Computed values

When Ca6CuSn2N (space group Fm-3m) (temperature: 600, doping: 19) is calculated with a constant relaxation time in r2SCAN with spin-orbit coupling, the S (ne = 10¹⁹ cm⁻³, T = 600 K, constant τ) is -392 uV/K and the p-type Seebeck coefficient S (10¹⁹ cm⁻³, 600 K, CRTA) is 556 uV/K.